Calculated properties

Y2Ir3Ga (R-3m) / HSE06 (remark: doubtful: it includes the strain energy of another functional's geometry) / formation energy from the elements: -1.0 eV/atom